First-principles data

Hf1 Mo1 N5 Ti2 Zr1 (space group Cm) by RPBE (remark: doubtful: it includes the strain energy of another functional's geometry) → enthalpy of mixing ΔH_mix from the C2/m end members Hf2ZrTi2N5 and Mo2ZrTi2N5 -6.610 meV atom⁻¹